Simulation summary

With TASK, we obtain for substitutional Zn on an Hf site near the amorphous HfO$_{2}$/amorphous InGa$_{3}$Zn$_{2}$O$_{8}$ interface (0.1 Å deep in the a-InGa$_{3}$Zn$_{2}$O$_{8}$ layer measured from interface 1, bonded to 6 O) (remark: one site in one model; includes a wider rearrangement of the stack; involves a charge at which the stack's own anions bond to each other; not converged with the cell's size; the same calculation in HSE06 missed its lab check) an effective Hubbard correlation energy U of the defect at charge +1 of 1.56 eV and an effective Hubbard correlation energy U of the defect at charge 0 of -0.05 eV.

With DFT (r2SCAN), we obtain for N substituting for O near the interface of Al$_{2}$O$_{3}$ on GaN(0001) (amorphous Al$_{2}$O$_{3}$ on GaN(000$\bar{1}$) (N face), interface no. 2, 1.1 Å from the interface into the Al$_{2}$O$_{3}$, site with 3 Al nearest neighbours) (remark: one site in one model; the same calculation in HSE06 missed its lab check) an effective Hubbard correlation energy U of the defect at charge 0 of 1.54 eV.